When a neutral W vacancy (V_W) (site 1 of 4) in TaW2N3 (P3m1, trigonal) (48-atom supercell) is calculated with DFT (r2SCAN), the mean outward shift of the defect site's first shell of neighbours is 0.023 Å and the largest shift of a host atom is 0.276 Å.

When a neutral Cd vacancy (V_Cd) (site 3 of 3) in Cd3Zn2Se4Te (Cm, monoclinic) (30-atom supercell) is calculated with DFT (r2SCAN), the mean outward shift of the defect site's first shell of neighbours is -0.348 Å and the largest shift of a host atom is 0.394 Å.

We ran DFT (r2SCAN) on a neutral P vacancy (V_P) in BaCuPS4 (I-4, tetragonal) (28-atom supercell) and found that its mean outward shift of the defect site's first shell of neighbours is -0.269 Å and its largest shift of a host atom is 2.252 Å.

We ran DFT (r2SCAN) on a neutral Lu-on-Pb antisite (Lu_Pb) in LuPb2SbO6 (C2/m, monoclinic) (30-atom supercell) and found that its mean outward shift of the defect site's first shell of neighbours is -0.364 Å and its largest shift of a host atom is 0.500 Å.

When a neutral Nb vacancy (V_Nb) in TiNbZnSn (Pmmm, orthorhombic) (32-atom supercell) is calculated with DFT (r2SCAN), the mean outward shift of the defect site's first shell of neighbours is -0.033 Å and the largest shift of a host atom is 0.058 Å.

We ran DFT (r2SCAN) on a neutral Ga vacancy (V_Ga) (next to 4 As) in InGa3NAs3 (Pm, monoclinic) (32-atom supercell) and found that its mean outward shift of the defect site's first shell of neighbours is -0.577 Å and its largest shift of a host atom is 2.122 Å.

When a neutral Pd vacancy (V_Pd) in Sc4Pd2AgIn (R-3m, rhombohedral) (32-atom supercell) is calculated with DFT (r2SCAN), the mean outward shift of the defect site's first shell of neighbours is -0.004 Å and the largest shift of a host atom is 0.086 Å.

When a neutral Ru vacancy (V_Ru) (8-fold site) in Mo2Ru4CuAl (R-3m, rhombohedral) (32-atom supercell) is calculated with DFT (r2SCAN), the mean outward shift of the defect site's first shell of neighbours is -0.117 Å and the largest shift of a host atom is 0.151 Å.

We ran DFT (r2SCAN) on a neutral Ta vacancy (V_Ta) (next to 4 Mo and 4 W) in Ta4WMo3 (Pmmm, orthorhombic) (32-atom supercell) and found that its mean outward shift of the defect site's first shell of neighbours is -0.071 Å and its largest shift of a host atom is 0.079 Å.

When a neutral Au vacancy (next to 4 Al and 8 Pd) in Pd4Au3Al (I4/mmm) (32-atom cell) is calculated with DFT (r2SCAN), the mean outward shift of the defect site's first shell of neighbours is -0.102 Å and the largest shift of a host atom is 0.168 Å.

We ran DFT (r2SCAN) on a neutral Ti vacancy (V_Ti) (8-fold site) in Ti5P3 (P63/mcm, hexagonal) (32-atom supercell) and found that its mean outward shift of the defect site's first shell of neighbours is -0.031 Å and its largest shift of a host atom is 0.125 Å.

We ran DFT (r2SCAN) on a neutral O vacancy (V_O) (site 3 of 3) in Mg5ZnO6 (P-3m1, trigonal) (48-atom supercell) and found that its mean outward shift of the defect site's first shell of neighbours is -0.037 Å and its largest shift of a host atom is 0.121 Å.

When a neutral Cd vacancy (V_Cd) (site 4 of 4) in MgCd2S3 (Cm, monoclinic) (36-atom supercell) is calculated with DFT (r2SCAN), the mean outward shift of the defect site's first shell of neighbours is -0.022 Å and the largest shift of a host atom is 0.168 Å.

We ran DFT (r2SCAN) on a neutral In vacancy (V_In) in spinel magnesium indium selenide (28-atom supercell) and found that its mean outward shift of the defect site's first shell of neighbours is -0.016 Å and its largest shift of a host atom is 0.167 Å.

When a neutral F vacancy (V_F) (2-fold site) in Rb2NaNbOF5 (I4mm, tetragonal) (30-atom supercell) is calculated with DFT (r2SCAN), the mean outward shift of the defect site's first shell of neighbours is 0.200 Å and the largest shift of a host atom is 0.225 Å.

We ran DFT (PBEsol) on a neutral Sn vacancy (5-fold site) in AuCuSn3 (P-1) (30-atom cell) and found that its mean outward shift of the defect site's first shell of neighbours is -0.012 Å and its largest shift of a host atom is 0.329 Å.